AlZnTi2 (I4/mmm) by PBEsol -> C13 105.8 GPa, C33 159.1 GPa, C44 117.2 GPa, unscreened plasma energy averaged over polarisation directions 4.361 eV, free-carrier plasma energy in the ab plane 4.777 eV, c-axis Drude plasma frequency 3.377 eV
Al2PbS4 (I422) by PBEsol -> C13 23.69 GPa, C33 127.9 GPa, C44 26.04 GPa, Poisson's ratio (Hill) 0.265, longitudinal acoustic velocity (polycrystalline average) 4.325 km/s, S-wave velocity of the polycrystalline material 2.445 km/s